[r²SCAN] Cr2CoB2 [Cmmm, orthorhombic]: average Bader charge of Cr = 0.88 e, average Bader charge of Co = -0.24 e, average Bader charge of B = -0.76 e
[r²SCAN] CaZn10Al2 [Fmmm]: density of states at the Fermi level = 0.22 per eV per atom
[r2SCAN+rVV10] In2(C2O4)(SeO3)2·4H2O [P-1]: stiffness matrix element C11 = 54.1 GPa, stiffness matrix element C12 = 15.9 GPa, stiffness matrix element C13 = 24.5 GPa, stiffness matrix element C22 = 39.8 GPa, stiffness matrix element C23 = 24.6 GPa, stiffness matrix element C33 = 119 GPa
[r²SCAN] In5Ga [Cmmm, orthorhombic]: reflectance at 450 nm = 90 %, reflectance at 550 nm = 89 %, reflectance at 633 nm = 89 %, reflectance at 650 nm = 88 %
[r2SCAN+U] Bi2FeInO6 [R3, rhombohedral]: average Bader charge of Bi = 1.93 e, average Bader charge of Fe = 1.92 e, average Bader charge of In = 1.94 e, average Bader charge of O = -1.28 e
[r²SCAN] Cu3As [I-43d]: stiffness matrix element C11 = 158 GPa, stiffness matrix element C12 = 90.5 GPa, stiffness matrix element C44 = 48.7 GPa
[r²SCAN] Pd5PtAs [P4/mmm]: reflectance at 450 nm = 55 %, reflectance at 550 nm = 57 %, reflectance at 633 nm = 60 %, reflectance at 650 nm = 61 %
[r²SCAN] Ba3Y2Cu2PtO10 [C2/m, monoclinic]: magnitude of the Cu spin magnetic moment with spin-orbit coupling = 0.62 μ_B
[r²SCAN] BaNpF6 [Fm-3m, cubic]: magnitude of the Np spin magnetic moment with spin-orbit coupling = 2.45 μ_B, total spin moment (SOC included) = 2.88 μB per formula unit
[r2SCAN+rVV10] KCu2InCl6 [R-3, rhombohedral]: NN Cu–Cl separation = 2.22 angstrom, NN In–Cl separation = 2.54 angstrom, NN K–Cl separation = 3.04 angstrom
[r2SCAN+rVV10] CsSmSnS3 [P21/m]: electron effective mass along b = 0.20 m_e, electron effective mass at 18° from [10−1] = 2.5 m_e, electron effective mass at 2° from [101] = 2.9 m_e
[r2SCAN+rVV10] Ba3Ga2Se6 [C2/c, monoclinic]: incompressibility = 33 GPa
[r²SCAN] Mn2Co2Ni2InGa [P-4m2]: size of the Ni NMR quadrupolar coupling C_Q = 1.50 MHz, highest-frequency Ni NQR line = 0.764 MHz, EFG tensor eigenvalue V_zz for In = -0.44 ×10²¹ V/m², η_Q(In) = 0.00, size of the In NMR quadrupolar coupling C_Q = 8.23 MHz, highest-frequency In NQR line = 1.37 MHz
[r²SCAN] CaCu2Zn2 [I4/mmm, tetragonal]: EFG tensor eigenvalue V_zz for Ca = 0.79 ×10²¹ V/m², η_Q(Ca) = 0.00, size of the Ca NMR quadrupolar coupling C_Q = 0.777 MHz, highest-frequency Ca NQR line = 0.166 MHz
[HSE] Fe(VO)2(PO4)2 [P21/c]: largest unsigned sphere-projected magnetic moment among iron sites = 3.48 μ_B, largest unsigned sphere-projected magnetic moment among vanadium sites = 0.75 μ_B
[r²SCAN] Li3Pb2US6 [C2/m, monoclinic]: NN Li–S separation = 2.53 angstrom, NN U–S separation = 2.63 angstrom, NN Pb–S separation = 2.94 angstrom